Computed values

Calculations on CCCCC* dissociation into CCCC* and C* on Mo(321) with RPBE//rev-vdW-DF2 yield a forward activation barrier from the adsorbed reactant of 0.73 eV.
Calculations on an ordered monolayer of the alcohol C18H38O (R-OH → RO* + H*, R = octadecyl, H* on a surface anion) on bare m-HfO$_{2}$(001) surface (packing density 3.79 molecules/nm², 1 per supercell) with BEEF-vdW on rev-vdW-DF2 geometries (remark: this kind of calculation missed its lab check; such changes were mostly too negative) yield a vacuum level shift ΔE$_{vac}$ on coating, excluding band bending of -1.29 eV.
Calculations on a hydroxyl's O at interstitial H (charge +1) in amorphous InGaZnO$_{4}$ generated with a cooling rate of 3 K/ps with r2SCAN ΔSCF (remark: a learned potential made the glass; without the cell's charged background, about 0.2 eV higher per unit of positive charge; some sites include a lasting rearrangement of the glass) yield a chemical shift of the O 1s binding energy with respect to its average in the defect-free film, averaged over the 3 O atoms bound to 1 In and 1 Zn of 0.98 eV and a chemical shift of the O 1s binding energy with respect to its average in the defect-free film, averaged over the 4 O atoms bound to 1 In and 2 Zn of 1.30 eV.
With harmonic transition-state theory on rev-vdW-DF2, we obtain for the surface reaction TiBr$_{4}$* + AlH$_{2}$* → AlH$_{2}$Br* + TiBr$_{3}$* on the Al-terminated γ-TiAl(110) surface (remark: this method missed its lab check on barriers) a log10(k$_{f}$/s⁻¹) at 200 °C, per site at unit coverages of 9.8, a log10(k$_{f}$/s⁻¹) at 300 °C, per site at unit coverages of 10.3 and a log10(k$_{f}$/s⁻¹) at 400 °C, per site at unit coverages of 10.7.
With PBE0-D3(BJ)/SMD//B3LYP-D4, we obtain for the aq. reaction producing CH$_{4}$ + SiF(OH)(OSiH$_{3}$)$_{2}$ from Si(OH)(CH$_{3}$)(OSiH$_{3}$)$_{2}$ + HF (1 M undissociated species in pure water, implicit solvent only) (remark: checked against only a few measurements; the continuum hydrates HF too weakly) a Gibbs free energy of reaction at 25 °C of -120.1 kJ/mol.
With binary-encounter-Bethe (BEB) theory on Hartree-Fock orbitals with an ωB97M-V threshold, we obtain for gaseous Bi(OH)3 (name: trihydroxobismuth) (remark: not checked against measurements) a peak electron-impact TICS of 8.99 Å² and an electron kinetic energy at the ionisation cross-section peak (E$_{peak}$) of 86 eV.
Calculations on an N atom (in C2H6N; bonded to 2 C, and to Ti of the surface) of the adsorbed product of the step SiMe3(NMe2) → SiMe3* + NMe2* on bare anatase TiO2(101) (coverage 0.86 per nm²) with HSE06 ΔSCF on r2SCAN+rVV10 geometries (remark: not checked against measurements; the product may have lower forms) yield a ΔBE(N 1s) vs. N bonded to 2 C and 1 Si in Me3SiNMe2(g) of -0.63 eV.
Calculations on one triplet O2 molecule in hybrid organosilica glass (SiCOH) with CH$_{2}$ substituted for one in four bridging oxygens (simulation cell Si$_{32}$C$_{16}$O$_{48}$H$_{32}$) (one simulation cell's bottleneck, Si7C1O6 ring, centered 2.02 Å from the closest atom of the pristine glass, closest contact O···H = 2.19 Å) with rev-vdW-DF2 on r2SCAN+rVV10 geometries (remark: not checked against measurements; the glass is a bond-switching model; the search can miss sites where the gas takes an electron or reacts) yield a permeation barrier (highest point on the lowest-barrier path through the glass, relative to the free gas) of 0.95 eV and a diffusion activation energy E$_{D}$ (maximum along the most favourable pathway through the glass, measured from the most stable site) of 1.19 eV.
With rev-vdW-DF2, we obtain for Cu in place of one Al atom 2.2 Å below the Al/Rh-terminated RhAl(110) surface (remark: this method missed its lab check on pure metals; run without spin, though it may be magnetic) a substitution energy E$_{sub}$ (Cu on the Al site, elemental solid reference states) of 2.04 eV and a ΔE$_{seg}$ (this site minus the equivalent site at 4.3 Å depth) of 0.20 eV.
Calculations on the reaction PH2* → PH* + H* on Ni/Si-terminated NiSi(111) with rev-vdW-DF2 (remark: not checked against measurements) yield a ΔE of reaction with adsorbates at infinite separation of -0.53 eV.
Calculations on atomic O adsorbed on θ-TaN(0001), with a full layer of NH in the places of the next N (1.12 adsorbates per nm²) with vdW-DF2 (remark: an idealized termination; a bond of the surface opens) yield a shortest O(adsorbate)-Ta(surface) bond length of 1.77 angstrom.
With HSE06, we obtain for $\mathrm{Hf_{Si}}$ in β-trisilicon tetranitride (charge -1, spin 1/2, about Cs symmetry, nucleus: Hf with 5 N at 2.00 to 2.72 Å, part of the defect and with the most spin) a spin-up minus spin-down electron count in the atom's Voronoi cell of 0.380 electrons, a s contribution to the site's PAW-sphere spin magnetisation of 0.003 electrons, a p-orbital spin population in the atom's PAW sphere of 0.007 electrons and an atomic d spin population ρ$_{d}$ (PAW sphere) of 0.298 electrons.